Compound, System, Functional, Mean length of the stretching bonds [Å]
α-cristobalite SiO2(101) with 4.9 single silanols per nm², "band of the symmetric C-H stretch of CH3 bonded to Si (3 modes per cell) at the reacting site before the step O-SiMe3* + Al2Me6 → O-Al2Me5* + SiMe4 (earlier: SiMe3(NMe2) binds at O-H and loses NMe2 as HNMe2), 1.6 nm² cell", rev-vdW-DF2, 1.103